Calculated properties

formula  symmetry  case  functional  result
beta-Ga2O3  C2/m  Li on Ga's site next to N on O's site, charge 0, spin 1/2, on the O site with 3 Ga at a mean 1.91 Å and the Ga site with 6 O at a mean 2.00 Å, about C1 symmetry  r2SCAN on HSE06 geometries  combined contribution of all gallium atoms to the net spin magnetisation 0.00 electrons; combined contribution of all lithium atoms to the net spin magnetisation 0.00 electrons; combined contribution of all nitrogen atoms to the net spin magnetisation 0.71 electrons; combined contribution of all oxygen atoms to the net spin magnetisation 0.29 electrons
wurtzite GaN  P63mc  Li on Ga's site next to S on N's site, charge 0, spin 1/2, about Cs symmetry  r2SCAN on HSE06 geometries  combined contribution of all gallium atoms to the net spin magnetisation -0.02 electrons; combined contribution of all lithium atoms to the net spin magnetisation 0.02 electrons; combined contribution of all nitrogen atoms to the net spin magnetisation 0.96 electrons; combined contribution of all sulfur atoms to the net spin magnetisation 0.03 electrons